Simulation summary

Compound, Symmetry, Method, Energy separation between the two highest valence bands [eV]
MoK6P4, P63mc, r2SCAN+rVV10, 0.00